## YScTaNbO8 (P2), +3% uniaxial strain along [100]
DFT-r2SCAN results
average volume per atom: 12.2 Å³/atom

## orthorhombic Ga2 Ir1 La1 (Cmcm)
DFT-PBEsol results
DOS near E_F (about ±0.2 eV): 0.656 states/eV per atom
G_VRH: 25.47 GPa
Hill-averaged Young's modulus: 70.64 GPa
isotropic Poisson ratio (VRH): 0.387
longitudinal sound velocity v_l (polycrystalline): 3.793 km s⁻¹
isotropic aggregate V_S: 1.630 km s⁻¹

## BaPbAg2Te2F2 (P4mm)
DFT-r2SCAN results
density ρ: 7.403 g/cc
mean nearest-neighbour distance: 2.752 Å
lattice parameter a: 4.409 Å
lattice constant c: 9.849 Å
avg. NN distance at the Pb site (4 neighbors): 2.656 Å

## monoclinic C7H3F2Sb (P21/m)
r²SCAN+D4 results
average volume per atom: 12.8 Å³/atom

## tetragonal Al1 Co2 Ga1 Ta8 (P422), biaxially strained by -1% in the (001) plane
DFT-HSE06 results
calculated band-gap energy: 0.00 eV

## triclinic Cl12 Re1 Te2 (P-1)
DFT (LDA) results
maximum spin magnetic moment on a single atom: 1.954 Bohr magnetons

## tetragonal Br1 I3 La2 O4 Y2 (I4mm)
HSE06+D3 results
calculated band-gap energy: 4.76 eV

## triclinic C3 Cl6 (P-1)
HSE06+D3(BJ) results
remark: doubtful
m_e*: 2.21 m0

## orthorhombic Al1 N4 Sc1 Y2 (Cmmm)
DFT-r2SCAN results
isotropic aggregate V_S: 4.873 km s⁻¹
θ_D from elastic constants: 689.4 K

## hexagonal As1 H1 In1 Rb1 (P63mc)
DFT-r2SCAN results
m_h* (harmonic average over directions): 0.186 m0
G_VRH: 19.41 GPa
Hill-averaged Young's modulus: 47.91 GPa
stiffness matrix element C11: 67.02 GPa
stiffness matrix element C12: 25.82 GPa

## orthorhombic Ge1 Si5 Sn2 (Imm2)
SevenNet-l3i5 (machine-learned potential) results
average volume per atom: 24.4 Å³/atom

## rhombohedral Ba1 F6 Mo1 (R-3)
MS-B86bl results
remark: doubtful: the average over energy may be far from the value at the Fermi level itself, and can even change the other way
DOS near E_F (about ±0.2 eV): 0.997 states/eV per atom

## hexagonal Co1 Ga3 Ge2 Sc3 (P-62m), [1-100] axis strained uniaxially by +1.5%
DFT-HSE06 results
average volume per atom: 16.8 Å³/atom

## hexagonal Co4 In1 Ni1 (P-6m2)
DFT (LDA) results
frequency of the lowest Γ-point optical mode (negative values denote imaginary frequencies): 69.33 cm⁻¹

## tetragonal Ca1 Pt4 Sb4 Sr1 (P4mm)
PBEsol+SOC results
calculated band-gap energy: 0.00 eV

## Mg3Al2SiO8 (Cm)
HLE16 results
m_e*: 0.46 m0

## monoclinic C4 O2 Se4 (P21/c)
SCAN results
remark: doubtful: it includes the strain energy of another functional's geometry
formation energy: 0.00 eV per atom

## KSrCO3F (P-6m2), -3% biaxial strain in the (0001) plane, other dimensions held
DFT-PBEsol results
static dielectric constant κ: 9.3

## tetragonal Al1 Pt5 Ti4 (P4/mmm)
PET-OMat-S (machine-learned potential) results
frequency of the lowest Γ-point optical mode (negative values denote imaginary frequencies): 43.92 cm⁻¹

## trigonal Ag1 Bi2 La1 Li2 (P-3m1)
DFT-HSE06 results
formation energy: -0.73 eV per atom

## hexagonal Kr (krypton) (P63/mmc), [1-100] axis strained uniaxially by +2%
DFT (LDA) results
m_e*: 0.40 m0
expt.: unstrained Kr (solid, Fm-3m): electron mass 0.5 m_e (from Wannier series of methyl iodide impurity, impurity absorption spectra)

## C11H15CuCl2N2O2 (P1)
evGW0@r²SCAN results
calculated band-gap energy: 3.01 eV

## triclinic C22H10Cl4N2 (P-1)
HSE06+D3(BJ) results
calculated minimum direct energy gap: 2.096 eV

## orthorhombic Ca1 Mg1 O10 Ti4 (Amm2), [001] axis strained uniaxially by -0.5%
DFT-PBEsol results
average volume per atom: 13.8 Å³/atom

## BaSBr (Immm)
MS1 results
remark: doubtful
m_h* (harmonic average over directions): 3.858 m0

## cubic Cu3 V1 (Pm-3m)
WC results
DOS near E_F (about ±0.2 eV): 0.667 states/eV per atom
Fermi-surface average of v_F: 3.511 10⁵ m/s
spin polarisation near the Fermi level: -12.98 %
maximum spin magnetic moment on a single atom: 1.962 Bohr magnetons

## monoclinic Cl6 Cr2 Mg1 (C2/m)
rVV10 results
average volume per atom: 22.3 Å³/atom

## monoclinic Ge3 Si1 V4 Zr4 (Pm)
BLYP results
remark: doubtful: it includes the strain energy of another functional's geometry
formation energy: -0.51 eV per atom

## rhombohedral B3 Ga4 N7 (R3m)
PBE0 results
average volume per atom: 9.0 Å³/atom

## tetragonal Ge2 Ru1 Ta2 (P4/mbm), using the Hf2RuGe2 cell parameters
PET-OMat-S (machine-learned potential) results
stiffness matrix element C44: 65.16 GPa
isotropic Poisson ratio (VRH): 0.290
longitudinal sound velocity v_l (polycrystalline): 4.416 km s⁻¹
isotropic aggregate V_S: 2.401 km s⁻¹
θ_D from elastic constants: 308.3 K

## cubic Ag1 Cs2 F6 Rb1 (Fm-3m), using the Cs2RbCuF6 cell parameters
DFT-HSE06 results
remark: doubtful: a missing or small moment may come from starting with too little spin, or none
calculated band-gap energy: 0.00 eV

## tetragonal Ge1 Hf2 (I4/mcm)
WC results
DOS near E_F (about ±0.2 eV): 0.416 states/eV per atom